Simulation summary

## β-Si3N4(0001) surface with 6.0 NH2/nm² and 6.0 NH/nm², reaction Ga-N-H* + SiH2Cl2 → Ga-N-SiH2Cl* + HCl (next cycle's ligand exchange; following N-H* + GaMe3 → N-GaMe2* + CH4 and then N-GaMe2* + NH3 → N-GaMe(NH2)* + CH4 and then N-GaMe(NH2)* + NH3 → N-Ga(NH2)2* + CH4; the grafted Ga is bonded to one N and one NH2 of the surface), cell area 1.50 nm²
r2SCAN+rVV10 results
ΔZPE (adsorbed reactants → transition state): -0.06 eV
zero-point energy correction to the transition-state energy relative to the separated reactants: 0.02 eV
zero-point energy correction to the adsorption energy before reaction: 0.08 eV
reaction zero-point energy change ΔZPE (infinitely separated reactants to infinitely separated products): -0.13 eV

## clean adatom-covered Si(111)-(2×2) surface, reaction Si3H8(g) → Si3H7* + H* (dissociative adsorption; Si3H7 goes to the Si rest atom and H to the Si adatom) at an adatom and the nearest rest atom (bare Si and bare Si), 1.54 nm² supercell
r2SCAN+rVV10 results
zero-point vibrational energy (ZPVE) correction to the barrier height, measured from the adsorbed state: -0.07 eV
zero-point energy correction to the transition-state energy relative to the separated reactants: -0.05 eV
zero-point energy correction to the adsorption energy before reaction: 0.02 eV
ZPE correction to the reaction energy, separated reactants → product: 0.04 eV

## low-cristobalite SiO2(101) carrying 4.9 single silanol (≡Si–OH) sites per nm², etch step (*CH2)(*O)2SiF + HF(g) + NH3(g) → (*CH2)(*O)SiF2 + *OH + NH3(g) (HF breaking the Si-O back bond, with NH3 as the proton's relay; CH2 in place of one of the site's O neighbours), cell area 1.63 nm²
r2SCAN+rVV10 results
remark: a proton is already shared or passed in the adsorbed state
ZPE correction to E_a (adsorbed state → TS): -0.06 eV
zero-point contribution to the pre-reaction co-adsorption energy of the two molecules: 0.26 eV

## Ge(100)-(2×1), with one SH and one H on each dimer, and every SH on the same side of the row, reaction S-H* + InMe3 → S-InMe2* + CH4 (first ligand exchange), 1.28 nm² cell
r2SCAN+rVV10 results
zero-point vibrational energy (ZPVE) correction to the barrier height, measured from the adsorbed state: -0.06 eV
zero-point energy correction to the transition-state energy relative to the separated reactants: 0.00 eV
zero-point energy correction to the adsorption energy before reaction: 0.05 eV
change in the reaction energy on including ZPE, for separated reactants going to separated products: 0.11 eV

## (2×1) Si0.5Ge0.5(100) with one hydrogen atom chemisorbed on each atom of the surface dimers, etch step (*Ge)2(*SiH)Ge• + CHF3(g) → (*Ge)2(*SiH)GeF + CHF2(g) (the dangling bond taking F from CHF3), cell area 1.22 nm²
r2SCAN+rVV10 results
remark: one random arrangement of the alloy
ZPE correction to E_a (adsorbed state → TS): -0.09 eV
ZPE correction to the transition-state energy relative to the separated reactants: -0.08 eV
ZPE correction to the reactant adsorption energy: 0.01 eV
ZPVE term in ΔE_r (sep. reactants → sep. products): -0.11 eV

## pristine TiN(100) surface, reaction AlMe2(OiPr) → AlMe(OiPr)* + Me* (dissociative adsorption), 1.16 nm² supercell
r2SCAN+rVV10 results
remark: its electronic state is in doubt
zero-point vibrational energy (ZPVE) correction to the barrier height, measured from the adsorbed state: -0.05 eV
zero-point energy correction to the transition-state energy relative to the separated reactants: -0.01 eV
ZPE correction to the reaction energy, separated reactants → product: 0.00 eV

## hydroxylated monoclinic HfO2(-111) surface with terminal and bridging OH densities of 2.3 and 2.3 nm⁻², respectively, reaction O-H* + Cu(hfac)2 → O-Cu(hfac)* + Hhfac (first ligand exchange), 1.31 nm² supercell
r2SCAN+rVV10 results
zero-point vibrational energy (ZPVE) correction to the barrier height, measured from the adsorbed state: -0.05 eV
zero-point energy correction to the transition-state energy relative to the separated reactants: -0.06 eV
change in the reaction energy on including ZPE, for separated reactants going to separated products: 0.01 eV

## fluorinated wurtzite ZnO(10-10), with 11.9 F per nm², ligand transfer F* + SiFCl3 → Cl* + SiF2Cl2, which hands Cl to a top Zn atom (originally bonded to 4 F and 1 O), 1.34 nm² cell
r2SCAN+rVV10 results
remark: the surface is metastable, as it has a lower form
ΔZPE of activation from the adsorbed state: 0.00 eV
zero-point energy correction to the transition-state energy, relative to the separated reactants: 0.01 eV
zero-point correction to the adsorption energy before reaction: 0.01 eV
zero-point correction to ΔE_r, non-interacting reactants to non-interacting products: 0.01 eV

## hydroxylated rutile SnO2(110), with 4.7 terminal OH and 4.7 bridging OH per nm², reaction OH* + AcOH → OAc* + H2O (surface group's replacement), 1.29 nm² cell
r2SCAN+rVV10 results
remark: sensitive to the slab's thickness
zero-point vibrational energy (ZPVE) correction to the barrier height, measured from the adsorbed state: -0.08 eV
zero-point energy correction to the transition-state energy relative to the separated reactants: -0.03 eV
zero-point energy correction to the adsorption energy before reaction: 0.05 eV
change in the reaction energy on including ZPE, for separated reactants going to separated products: -0.07 eV

## Ta(110) with its terrace covered by 4.9 Cl per nm², etch step *TaCl2 + *Cl → TaCl3(g) (the Ta is an adatom, and takes Cl from the terrace), 1.23 nm² supercell
r2SCAN+rVV10 results
zero-point vibrational energy correction to the activation barrier: -0.01 eV
ZPVE correction to the reaction energy to the isolated products: -0.03 eV

## pristine (010) facet of β-phase Ga2O3, etch step *OH + *OH → *O + H2O(g) (H2O forming from OH and a neighbouring OH; once the site has reacted with 2 HF), cell area 1.37 nm²
r2SCAN+rVV10 results
remark: the initial surface may have a lower form; the saddle covers only a later part of the step; the surface is metastable, as it has a lower form
ZPE correction to E_a: -0.10 eV

## hydroxylated α-Al2O3(0001) surface bearing 15.3 bridging OH per nm², reaction O-H* + Sn(tBu)(NMe2)3 → O-Sn(tBu)(NMe2)2* + HNMe2 (first ligand exchange), cell area 1.37 nm²
r2SCAN+rVV10 results
ΔZPE (adsorbed reactants → transition state): -0.06 eV
zero-point energy correction to the transition-state energy relative to the separated reactants: -0.04 eV
zero-point energy correction to the adsorption energy before reaction: 0.02 eV

## otherwise bare GaAs(110), reaction AsH3(g) + Cl* → AsH2* + HCl(g) (exchange with a surface group; the molecule's H atom bonds to the surface group's Cl atom, and the rest of the molecule stays on the surface) at a surface Ga atom, H adsorbed on a neighbouring As atom, 1.35 nm² slab cell
r2SCAN+rVV10 results
zero-point vibrational energy (ZPVE) correction to the barrier height, measured from the adsorbed state: -0.06 eV
zero-point energy correction to the transition-state energy relative to the separated reactants: 0.00 eV
zero-point energy correction to the adsorption energy before reaction: 0.06 eV
change in the reaction energy on including ZPE, for separated reactants going to separated products: -0.02 eV